Computed values

Q: What does r2SCAN+rVV10 on rescaled r2SCAN geometries give for F trapped at a vacancy of Ta in Ta4N5 (I4/m) (F next to 2 Ta and 3 N) (remark: not checked against measurements)?
A: The E_b of interstitial F to the vacancy (no ZPE, E_b > 0 for attraction) is 0.98 eV and the F–vacancy binding energy (relative to interstitial F, positive for attraction, with r2SCAN ZPE correction) is 0.97 eV.

Q: What does r²SCAN give for an O atom (bonded to 3 In and 1 Zn; 3.84 Å from the defect) at interstitial H (charge -1; as a hydroxyl; nearest metals Zn at 2.5 Å, Zn at 2.6 Å, Zn at 2.6 Å, In at 2.7 Å and In at 2.8 Å) in amorphous In-Zn oxide (In:Zn = 2:1) (remark: not checked against measurements; a learned potential made the glass; it may ionize in a larger cell; metals trap two of the electrons, and in HSE06 such forms are almost never as stable as charge +1; without the cell's charged background, about 0.2 eV higher per unit of positive charge; with the core hole its sign may differ)?
A: The initial-state oxygen 1s core-electron binding energy minus its mean value in the film without defects is 0.47 eV and the O 1s binding energy shift in the initial-state approximation, relative to the same atom without the defect is 0.14 eV.